DFT results

Within PBE0-D3(BJ)//ωB97X-D3(BJ), the gas-phase dissociative electron attachment e⁻ + In(O2CH)2 → In(O2CH)⁻ + O2CH (remark: not checked against measurements) is found to have an E_th (thermochemical, 0 K) of 1.69 eV.
the gas-phase dissociative ionization e⁻ + Mo(NtBu) → Mo + NtBu⁺ (rearranged) + 2 e⁻ was studied in CCSD(T)//ωB97X-D3(BJ) (remark: not checked against measurements; some of this molecule's thresholds have a large triples correction; a ground state's spin is unsure; spin-contaminated), where its E_th (thermochemical, 0 K) equals 9.90 eV.
Within DFT (r2SCAN), Pca2₁ Hf0.25Zr0.75O2 with an uncompensated oxygen-vacancy concentration of 4.69% of the O sublattice (stress-free, one quasi-random Zr24Hf8O61 cell, single domain, axis 1 the long one and 3 along the polarization as counted from fluorite) (remark: not checked against measurements) is found to have a piezoelectric strain constant d33 of -4.3 pm/V, a piezoelectric strain constant d31 of -2.3 pm/V, a piezoelectric strain constant d32 of -2.3 pm/V, a piezoelectric strain constant d15 of -2.9 pm/V, a piezoelectric strain constant d24 of 7.9 pm/V and an effective d33,f of a film clamped by its substrate, along c of -5.80 pm/V.
An Y dopant on a Si site in 3C-SiC (charge -1, no free-carrier scattering, 1e20 defects/cm³) was studied in PBEsol (partly with r2SCAN force constants) + T-matrix and Boltzmann transport (remark: the same calculation in r2SCAN missed its lab check on dopants that give free carriers; the defect's scattering is probably a little low; may not be converged in the phonon mesh; from a small supercell, whose images affect the defect strongly), where its lattice thermal conductivity κ_L at 200 K equals 246 W/m·K, its lattice thermal conductivity κ_L at 400 K equals 149 W/m·K and its lattice thermal conductivity κ_L at 600 K equals 108 W/m·K.
Within r2SCAN+rVV10, polar orthorhombic (Pca21) Hf0.75Zr0.25O2 with uncompensated vacancies on 1.56% of the O sites (stress-free, one quasi-random Hf24Zr8O63 cell) (remark: not checked against measurements) is found to have a Hill average of the bulk modulus, K_H of 220 GPa and a shear modulus (Voigt–Reuss–Hill average) of 116 GPa.
Within hybrid DFT (HSE06), an O vacancy in amorphous In-Ga-Zn oxide (In:Ga:Zn = 2:1:3) (mean over sites) (remark: a learned potential made the glass; not checked against measurements; the RPA puts such levels lower in energy; leaves out sites that trap nothing, so probably too deep for the whole film; some of its traps are shallow in r2SCAN, and may ionise in a larger cell) is found to have an E_c − ε(0/2+) of -0.27 eV, a CTL (+2/0) depth from the CBM, including any downhill hop at each charge of -0.52 eV and a +2/0 transition level below the conduction band, with both charges kept at one site of -0.05 eV.
gaseous Ni(dmamp) (name: (1-dimethylamino-2-methyl-2-propoxo)nickel) was studied in binary-encounter-Bethe (BEB) theory on Hartree-Fock orbitals with an ωB97M-V threshold (remark: not checked against measurements; Hartree-Fock's electronic state may differ from DFT's), where its Maxwellian electron-impact ionization rate coefficient at T_e = 2 eV equals 1.1e-15 m³/s, its Maxwellian electron-impact ionization rate coefficient at T_e = 3 eV equals 5.4e-15 m³/s, its Maxwellian electron-impact ionization rate coefficient at T_e = 5 eV equals 2.8e-14 m³/s and its Maxwellian electron-impact ionization rate coefficient at T_e = 10 eV equals 1.4e-13 m³/s.
The reaction Si-O + H2O → Si-OH + H-O of one molecule with one Si-O bond in Si42C10O64 model of amorphous silicon oxycarbide containing 9 at.% carbon and no hydrogen (at one 1.63 Å bond picked as typical, with the attacked Si bonded to 4 O, and the leaving O to 2 Si at an angle of 134° to the bond, in the product) was studied in r2SCAN+rVV10 (remark: the glass is a bond-switching model; the attacked bond doesn't fully break), where its net Bader charge of the silicon atom under attack equals 3.26 e, its Bader charge on the leaving O atom equals -1.51 e, its partial charge (Bader) on the molecule's O equals -1.44 e and its q_Bader(transferred H) equals 0.69 e.
Within DFT (PBEsol), the coherent interface of W(001) with TiN(001) (matched at 1:1 surface cells, rotated by 0°, TiN strained by 5.9% and 5.9%) (remark: not checked against measurements; an idealized interface; the partner is strained, as a thick film wouldn't be; a lower structure may exist) is found to have a work of cleavage in W, interfacial layer retained at the interface of 8.47 J m-2.
Within transition-state theory on optB88-vdW//r2SCAN+rVV10, the reaction [C5H7O2]* + Hf(OtBu)4 → OtBu* + [C5H7O2]Hf(OtBu)3* (Hf(OtBu)4 = tetrakis(tert-butoxo)hafnium) at a full inhibitor layer of acetylacetone (enol) (bound by Hacac → C5H7O2* + ½ H2; 2.7 per nm²) on clean W(110) (1.48 nm² cell, gas at 10 Pa) (remark: not checked against measurements; from a constrained structure, not a true saddle; with estimated vibrations) is found to have a log10 of the surface reaction rate constant relative to the adsorbed state, k in s⁻¹, T = 250 °C of -44.4.
AlAs (space group F-43m) (in shear on (111) along [11-2], other stresses relaxed) was studied in RPBE (remark: the same calculation in r2SCAN missed its lab check; another distortion may set in much earlier), where its theoretical strength in shear τ_th (first local maximum of the Cauchy stress) equals 5.59 GPa.
S substituting for Si at the Σ9 (221)[1-10] symmetric tilt grain boundary in fluorite CoSi2 (0.79 solute atoms per nm²) was studied in PBEsol + Landauer transport (remark: the same calculation in r2SCAN missed its lab check on pure metals' clean boundaries; may not be converged), where its excess specific resistance relative to the clean boundary equals -0.070 fΩ m², its areal resistance equals 1.82 fΩ m², its mean probability of electron backscattering at the interface equals 59.9 % and its Landauer conductance per unit cross-sectional area equals 0.3289 ×10¹⁵ S/m².
the gas-phase dissociation Si(OH)(OMe)3 → Si(OH)(OMe)2 + OCH3 was studied in ωB97M-V//ωB97X-D3(BJ) (remark: not checked against measurements), where its ΔE_diss(0 K) equals 5.34 eV.
the second transition state of the Si-N bond-breaking wet-etch reaction between aqueous H3PO4 and Si(NH2)3-NH2 (SiN_x cluster model) (3 further explicit waters, etchant at 1 mol/L, associative path; at this point: 2 H transfers) was studied in ωB97M-V/SMD//B3LYP-D4, where its Wiberg index of the scissile Si–N bond to the leaving group equals 0.47, its IAO-derived charge of the silicon center equals 1.75 e and its partial charge on the leaving nitrogen from intrinsic atomic orbital analysis equals -0.77 e.
the aqueous half-reaction [MoO2(OH)2(H2O)] + H⁺ + e⁻ ⇌ [MoO(OH)3(H2O)] was studied in PBE0-D3(BJ)/SMD//B3LYP-D4 with 12 explicit outer waters (remark: the method's mean absolute error on like measurements is 0.19 V), where its standard redox potential (vs. SHE) equals 0.24 V.
Within rev-vdW-DF2, SiH3I adsorbed on Si/Ti-terminated Ti5Si3(0001) (remark: the program warned about an electronic state; an adsorbate has partly split) is found to have an adsorption zero-point energy difference, adsorbed minus free state of 0 eV, an adsorbate net charge from Bader charge analysis of -1.09 e, a work-function difference between the surface with and without the adsorbate, one adsorbate per 1.44 nm² of 0.25 eV and an ω_max of the adsorbate (harmonic) of 2156 cm⁻¹.